Computed values

With TM, we obtain for W_Ta in ordered Ta₀.₅Nb₀.₅MoC in P3m1 (1 in 4) (remark: doubtful: it includes the strain energy of another functional's geometry) a substitutional energy of 1.04 eV. Calculations on Ru substituting for Fe (6-fold site) in Fe3O4 in I41/amd (1 in 12) with BLYP (remark: doubtful: it includes the strain energy of another functional's geometry) yield a substitutional energy of 0.65 eV. With PET-OMat-S (machine-learned potential), we obtain for Ti₅MoMn₆ in Immm a lowest q = 0 optical phonon frequency ν_opt (minus sign if imaginary) of 149.9 cm⁻¹. With r²SCAN, we obtain for Ag_Cu (site 1 of 4) in Ni₃Cu₄ in R3m (6.25% Ag) a unit-cell edge length a of 2.508 Å, a c of 43.27 Å, a ⟨d⟩ from the doped site to its 12 NNs of 2.560 Å and a relative change in volume per atom of 2.082 %. Calculations on ordered Na₀.₅Li₀.₅CN in Pmc2₁ with PET-OMat-S+D3(BJ) (machine-learned potential) (remark: doubtful: it relaxed to a cell whose proportions differ from the given one's by over 8%) yield a ΔEf of -0.27 eV per atom. With SevenNet-0 (machine-learned potential), we obtain for Cd₂SnPbPAs₃ in P1 a shear modulus (VRH average) of 12.19 GPa, a VRH Young's modulus of 33.48 GPa, an ω_max(Γ) of the simulation cell of 303.6 cm⁻¹, an excess enthalpy over a mechanical mixture of C2 Cd₂Sn₂PAs₃ and C2 Cd₂Pb₂PAs₃ of -13.89 meV per atom, a νH of 0.373 and a speed of sound (longitudinal, polycrystalline) of 3.273 km/s. Calculations on Cu_Si in X1-Lu₂SiO₅ (1 in 4) with HSE06 yield a substitutional energy of 10.59 eV. With PBEsol+DMFT, we obtain for rutile MoO2 in P42/mnm a largest local d moment surviving at long times in the paramagnet of 1.637 μ_B and an instantaneous d-shell moment (maximum over sites) of 2.125 μ_B. Calculations on Mg₂SbAsSe₆ in R3 with CAM-B3LYP yield an absorption edge at α = 10 μm⁻¹ of 5.105 eV, a reflectivity at 589 nm of 16.49 %, a n(589 nm) of 2.367, a k (589 nm) of 0.000, a n(193 nm) of 2.489 and a k (193 nm) of 0.908. With PBEsol, we obtain for Ba4PI5 in C2/m a ΔEf of -1.80 eV per atom. Calculations on a L12 Pt₃In(111) slab (4.6 Å film) with PBEsol+SOC (remark: doubtful) yield a density of states N(E) averaged over approximately EF ± 0.2 eV of 1.030 states/eV per atom. Calculations on Bi_Sb (site 3 of 4) in ordered In₀.₆Al₀.₄As₀.₂Sb₀.₈ in C2 (1 in 12) with HSE06 yield a substitutional energy of 0.51 eV. Calculations on the (010) surface of AuZn5 in P21/m (16.0 Å film) with HSE06 yield a calculated energy band gap of 0.00 eV. With BEEF-vdW, we obtain for neutral Oᵢ in Pd₅Cu₄ in I4/mmm (27-atom cell, Cu-rich) (remark: doubtful: it includes the strain energy of another functional's geometry) a defect formation energy of 0.77 eV. Calculations on BeZnS₂ in Cm with PET-OMat-S (machine-learned potential) (remark: without LO-TO splitting) yield a maximum zone-center phonon frequency (no LO-TO splitting) of 553 cm⁻¹. With WC, we obtain for a BaIr(112̄0) slab in P6₃/mmc (7.9 Å film) (remark: doubtful) a density of states N(E) averaged over approximately EF ± 0.2 eV of 0.575 states/eV per atom.